{"formula": "amorphous ternary oxide containing indium and zinc in a mole ratio of 1 to 1", "case": "Zn atom (neighbours O at 1.96, 1.98 and 2.15 Å; H at 1.61 Å; nearest metal Zn at 2.89 Å; 1.61 Å from the defect) at an O vacancy holding two H (charge 0; as two H on metals; the missing O was bonded to 2 In and 1 Zn; nearest metals Zn at 1.9 Å, In at 2.0 Å, In at 2.1 Å, In at 3.1 Å and In at 3.4 Å)", "xc": "HSE06 ΔSCF on r2SCAN geometries", "remark": "not checked against measurements; a learned potential made the glass; includes a lasting rearrangement of the glass", "Zn 2p core-level shift (CLS) from the mean Zn binding energy in the pristine film [eV]": 0.29}
{"formula": "low-density amorphous InGaZnO4 (5.24 g/cm³)", "case": "Zn atom (neighbours O at 1.87, 1.90 and 1.94 Å; nearest metal Ga at 3.12 Å; 3.5 Å from the defect) at interstitial H (charge +1; as a hydroxyl; nearest metals Zn at 2.5 Å, In at 2.7 Å, Ga at 3.2 Å, Ga at 3.4 Å and Zn at 3.5 Å)", "xc": "HSE06 ΔSCF on r2SCAN geometries", "remark": "not checked against measurements; a learned potential made the glass; without the cell's charged background, about 0.2 eV higher per unit of positive charge", "Zn 2p core-level shift (CLS) from the mean Zn binding energy in the pristine film [eV]": 1.08}
{"formula": "a-In–Ga–Zn–O with cation ratio In:Ga:Zn = 2:1:2", "case": "Zn atom (neighbours O at 1.97, 2.03, 2.03 and 2.09 Å; nearest metal In at 2.90 Å; 2.15 Å from the defect) at an O vacancy (charge +2; the missing O was bonded to 1 Ga and 3 Zn; nearest metals Ga at 2.1 Å, Zn at 2.2 Å, Zn at 2.3 Å, Zn at 2.7 Å and Zn at 3.2 Å)", "xc": "HSE06 ΔSCF on r2SCAN geometries", "remark": "not checked against measurements; a learned potential made the glass; includes a lasting rearrangement of the glass; without the cell's charged background, about 0.2 eV higher per unit of positive charge", "Zn 2p core-level shift (CLS) from the mean Zn binding energy in the pristine film [eV]": 0.36}
{"formula": "a-In–Ga–Zn–O with cation ratio In:Ga:Zn = 5:1:6", "case": "Zn atom (with a share of the trapped electrons; neighbours O at 2.00, 2.24 and 2.26 Å; H at 1.67 Å; nearest metal Zn at 2.46 Å; 1.67 Å from the defect) at an O vacancy holding one H (charge -1; as H on metal; the missing O was bonded to 1 In and 3 Zn; nearest metals Zn at 1.6 Å, Zn at 1.8 Å, In at 2.0 Å, Zn at 2.2 Å and Zn at 3.1 Å)", "xc": "LAK ΔSCF on r2SCAN geometries", "remark": "not checked against measurements; a learned potential made the glass; it may ionize in a larger cell; metals trap two of the electrons, and in HSE06 such forms are almost never as stable as charge +1; without the cell's charged background, about 0.2 eV higher per unit of positive charge", "Zn 2p core-level shift (CLS) from the mean Zn binding energy in the pristine film [eV]": -0.42}
{"formula": "a-In–Ga–Zn–O with cation ratio In:Ga:Zn = 2:2:1", "case": "Zn atom (neighbours O at 1.99, 2.01, 2.07, 2.13 and 2.14 Å; nearest metal Ga at 2.88 Å), quenched, defect-free, sample ID 5", "xc": "HSE06 ΔSCF on r2SCAN geometries", "remark": "not checked against measurements; a learned potential made the glass", "Zn 2p core-level shift (CLS) from the mean Zn binding energy in the pristine film [eV]": 0.26}
{"formula": "a-In–Ga–Zn–O with cation ratio In:Ga:Zn = 2:1:3", "case": "Zn atom (neighbours O at 1.91, 1.95, 2.05 and 2.22 Å; nearest metal Ga at 2.90 Å), quenched, defect-free, sample ID 2", "xc": "HSE06 ΔSCF on r2SCAN geometries", "remark": "not checked against measurements; a learned potential made the glass", "Zn 2p core-level shift (CLS) from the mean Zn binding energy in the pristine film [eV]": 0.90}
{"formula": "amorphous ternary oxide containing indium and zinc in a mole ratio of 1 to 5", "case": "Zn atom (with a share of the trapped electrons; neighbours O at 1.91, 1.98 and 2.00 Å; nearest metal Zn at 2.46 Å; 4.1 Å from the defect) at interstitial H (charge -1; as a hydroxyl; nearest metals Zn at 2.4 Å, Zn at 2.5 Å, Zn at 2.5 Å, Zn at 2.5 Å and Zn at 2.6 Å)", "xc": "r2SCAN ΔSCF", "remark": "not checked against measurements; a learned potential made the glass; it may ionize in a larger cell; metals trap two of the electrons, and in HSE06 such forms are almost never as stable as charge +1; without the cell's charged background, about 0.2 eV higher per unit of positive charge", "Zn 2p core-level shift (CLS) from the mean Zn binding energy in the pristine film [eV]": -0.18}
{"formula": "wurtzite zinc monoxide", "case": "Cu-H pair (Cu_{Zn}–H_{i}), charge 0, atom: Zn with 4 O at 1.96 to 1.99 Å and 1 Cu at 2.67 Å, 2.7 Å from the defect", "xc": "PBEsol ΔSCF on r2SCAN geometries", "remark": "such values missed their lab check, which had only other elements", "Zn 2p binding energy shift with respect to the pristine bulk [eV]": 0.00}
{"formula": "a-In–Ga–Zn–O with cation ratio In:Ga:Zn = 1:1:2", "case": "Zn atom (neighbours O at 1.97, 1.97 and 1.99 Å; H at 1.65 Å; nearest metal Zn at 2.78 Å; 1.65 Å from the defect) at an O vacancy holding one H (charge -1; as H on metal; the missing O was bonded to 1 In, 1 Ga and 2 Zn; nearest metals Zn at 1.9 Å, Zn at 1.9 Å, In at 2.5 Å, Ga at 2.9 Å and In at 3.4 Å)", "xc": "LAK ΔSCF on r2SCAN geometries", "remark": "not checked against measurements; a learned potential made the glass; it may ionize in a larger cell; metals trap two of the electrons, and in HSE06 such forms are almost never as stable as charge +1; includes a lasting rearrangement of the glass; without the cell's charged background, about 0.2 eV higher per unit of positive charge", "Zn 2p core-level shift (CLS) from the mean Zn binding energy in the pristine film [eV]": 0.47}
{"formula": "amorphous HfO2 film on amorphous In3GaZn2O8", "case": "Zn atom (bonded to 4 O at 1.94 to 2.04 Å; 2.3 Å into the amorphous In3GaZn2O8 from the interface) in a stack", "xc": "r2SCAN ΔSCF on HSE06 geometries", "remark": "atoms' shifts narrowly missed their lab check; one small model of the interface", "Zn 2p core-electron binding energy shift (ΔCEBE), with the a-In3GaZn2O8 interior average set to zero [eV]": 0.20}
{"formula": "amorphous ternary oxide containing indium and zinc in a mole ratio of 1 to 3", "case": "Zn atom (with a share of the trapped electrons; neighbours O at 1.98, 2.06 and 2.07 Å; nearest metal Zn at 2.61 Å; 1.7 Å from the defect) at an O vacancy (charge 0; the missing O was bonded to 1 In and 3 Zn; nearest metals Zn at 1.7 Å, Zn at 1.8 Å, In at 2.0 Å, Zn at 2.4 Å and In at 3.3 Å)", "xc": "LAK ΔSCF on r2SCAN geometries", "remark": "not checked against measurements; a learned potential made the glass", "Zn 2p core-level shift (CLS) from the mean Zn binding energy in the pristine film [eV]": 0.14}
{"formula": "amorphous ternary oxide containing gallium and zinc in a mole ratio of 5 to 1", "case": "Zn atom (neighbours O at 1.92, 1.94, 2.03 and 2.08 Å; nearest metal Ga at 3.07 Å), quenched, defect-free, sample ID 2", "xc": "HSE06 ΔSCF on r2SCAN geometries", "remark": "not checked against measurements; a learned potential made the glass", "Zn 2p core-level shift (CLS) from the mean Zn binding energy in the pristine film [eV]": -0.13}
{"formula": "a-In–Ga–Zn–O with cation ratio In:Ga:Zn = 5:1:3", "case": "Zn atom (neighbours O at 1.82, 1.84 and 1.99 Å; nearest metal Ga at 2.78 Å; 2.66 Å from the defect) at an O vacancy (charge +2; the missing O was bonded to 1 Ga and 2 Zn; nearest metals Zn at 2.4 Å, Ga at 2.5 Å, Zn at 2.7 Å, Zn at 3.0 Å and Zn at 3.4 Å)", "xc": "HSE06 ΔSCF on r2SCAN geometries", "remark": "not checked against measurements; a learned potential made the glass; includes a lasting rearrangement of the glass; without the cell's charged background, about 0.2 eV higher per unit of positive charge", "Zn 2p core-level shift (CLS) from the mean Zn binding energy in the pristine film [eV]": 0.83}
{"formula": "a-In–Ga–Zn–O with cation ratio In:Ga:Zn = 1:3:2", "case": "Zn atom (neighbours O at 2.02, 2.02, 2.08, 2.13 and 2.37 Å; nearest metal Ga at 2.81 Å), quenched, defect-free, sample ID 5", "xc": "r2SCAN ΔSCF", "remark": "not checked against measurements; a learned potential made the glass", "Zn 2p core-level shift (CLS) from the mean Zn binding energy in the pristine film [eV]": 0.35}
{"formula": "amorphous In-Ga-Zn oxide (In:Ga:Zn = 1:1:4)", "case": "Zn atom (with a share of the trapped electrons; neighbours O at 1.92 and 1.99 Å; nearest metal In at 2.63 Å; 1.77 Å from the defect) at an O vacancy holding one H (charge -1; as H on metal; the missing O was bonded to 1 In and 3 Zn; nearest metals Zn at 1.6 Å, Zn at 1.8 Å, In at 2.0 Å, Zn at 2.1 Å and Zn at 3.5 Å)", "xc": "r2SCAN ΔSCF", "remark": "not checked against measurements; a learned potential made the glass; it may ionize in a larger cell; metals trap two of the electrons, and in HSE06 such forms are almost never as stable as charge +1; without the cell's charged background, about 0.2 eV higher per unit of positive charge", "Zn 2p core-level shift (CLS) from the mean Zn binding energy in the pristine film [eV]": 0.26}
{"formula": "amorphous ternary oxide containing gallium and zinc in a mole ratio of 1 to 5", "case": "Zn atom (neighbours O at 1.96, 1.99 and 2.02 Å; H at 1.70 Å; nearest metal Zn at 2.80 Å; 1.7 Å from the defect) at interstitial H (charge -1; as H on metal; nearest metals Zn at 1.7 Å, Zn at 1.8 Å, Zn at 2.6 Å, Zn at 3.3 Å and Zn at 3.3 Å)", "xc": "HSE06 ΔSCF on r2SCAN geometries", "remark": "not checked against measurements; a learned potential made the glass; usually not the lowest form at this charge; without the cell's charged background, about 0.2 eV higher per unit of positive charge", "Zn 2p core-level shift (CLS) from the mean Zn binding energy in the pristine film [eV]": 0.07}
{"formula": "a-In–Ga–Zn–O with cation ratio In:Ga:Zn = 1:2:1", "case": "Zn atom (neighbours O at 1.91, 1.94, 1.97 and 1.99 Å; nearest metal Ga at 2.85 Å), quenched, defect-free, sample ID 4", "xc": "LAK ΔSCF on r2SCAN geometries", "remark": "not checked against measurements; a learned potential made the glass", "Zn 2p core-level shift (CLS) from the mean Zn binding energy in the pristine film [eV]": -0.26}
{"formula": "a-In–Ga–Zn–O with cation ratio In:Ga:Zn = 4:2:3", "case": "Zn atom (neighbours O at 1.91, 1.98, 1.98 and 2.00 Å; nearest metal Zn at 2.80 Å), quenched, defect-free, sample ID 4", "xc": "r2SCAN ΔSCF", "remark": "not checked against measurements; a learned potential made the glass", "Zn 2p core-level shift (CLS) from the mean Zn binding energy in the pristine film [eV]": 0.28}
{"formula": "amorphous Ga-Zn oxide (Ga:Zn = 1:2)", "case": "Zn atom (with a share of the trapped electrons; neighbours O at 1.98, 2.00 and 2.07 Å; nearest metal Ga at 2.35 Å; 5.37 Å from the defect) at an O vacancy holding one H (charge -1; as H on metal; the missing O was bonded to 2 Ga and 1 Zn; nearest metals Zn at 1.6 Å, Ga at 1.8 Å, Zn at 3.0 Å, Ga at 3.2 Å and Zn at 3.3 Å)", "xc": "LAK ΔSCF on r2SCAN geometries", "remark": "not checked against measurements; a learned potential made the glass; metals trap two of the electrons, and in HSE06 such forms are almost never as stable as charge +1; without the cell's charged background, about 0.2 eV higher per unit of positive charge", "Zn 2p core-level shift (CLS) from the mean Zn binding energy in the pristine film [eV]": -0.18}
{"formula": "a-In–Ga–Zn–O with cation ratio In:Ga:Zn = 4:1:1", "case": "Zn atom (neighbours O at 1.96, 2.04 and 2.04 Å; H at 1.75 Å; nearest metal In at 3.01 Å; 1.75 Å from the defect) at an O vacancy holding two H (charge 0; as two H on metals; the missing O was bonded to 2 In, 1 Ga and 1 Zn; nearest metals Ga at 2.0 Å, In at 2.4 Å, Zn at 2.4 Å, In at 2.5 Å and In at 3.2 Å)", "xc": "HSE06 ΔSCF on r2SCAN geometries", "remark": "not checked against measurements; a learned potential made the glass", "Zn 2p core-level shift (CLS) from the mean Zn binding energy in the pristine film [eV]": 0.40}